Computed values

- Ag1 In4 Li1 Si2 Sr2 in Amm2: DFT-PBEsol electronic density of states near the Fermi level (within about 0.2 eV) 0.235 states/eV per atom
- LaRu2FeO6 in R3: DFT-PBEsol electronic density of states near the Fermi level (within about 0.2 eV) 0.539 states/eV per atom, spin polarisation in the vicinity of the Fermi level 68.36 %, largest local spin magnetic moment μ<sub>spin</sub> 3.603 Bohr magnetons